Calculated properties

According to r²SCAN+rVV10, orthorhombic Sr₂MnHfSe₅ [Cmc2₁] has a quadrupole coupling size (Hf) of 1278 MHz and a highest NQR line (Hf) of 272 MHz.